Calculated properties

reaction Zr(MeCp)* → Zr(cyclo[C(CH3)CHCCHCH])* + H* on Al-terminated D023-ZrAl3(110) by rev-vdW-DF2 (remark: this method missed its lab check) => forward activation barrier from the adsorbed reactant 1.78 eV
indium gallium oxide (amorphous, 1 In per 2 Ga), Ga atom (bonded to 5 O at 1.86 to 2.16 Å), pristine structure from quench run 3 by r²SCAN with semicore states (remark: such values missed their lab check; a learned potential made the glass) => ⁷¹Ga C_Q 14.3 MHz
β-Si3N4(0001) (6.0 NH2/nm², 6.0 NH/nm²), C atom (in a molecule with no bond to the surface; bonded to H, 2 C and Hf; one of 10 alike) of intact adsorbed HfCp2Cl2, coverage 0.67 × 10¹⁴ cm⁻² by r²SCAN on r²SCAN+rVV10 geometries => Bader atomic charge q(C) in the electronic ground state -0.22 e, net Bader charge of the core-ionized carbon atom, core-hole charge included -1.28 e, increase in the adsorbate's Bader electron population with the core hole (an overestimate of the charge transfer) 0.06, spread of initial-state C 1s binding-energy shifts over like sites (maximum minus minimum) 0.20 eV
an isolated pair of neutral Os and Ir atoms, lowest electronic state found, relative to the separate atoms by scalar-relativistic LDA (remark: not checked against measurements; lacks spin-orbit coupling, which matters here) => E_int at R = 1.1 Å 176.9 eV, E_int at R = 1.2 Å 104.7 eV, E_int at R = 1.3 Å 60.27 eV, E_int at R = 1.4 Å 32.96 eV, E_int at R = 1.5 Å 16.26 eV, E_int at R = 1.6 Å 6.151 eV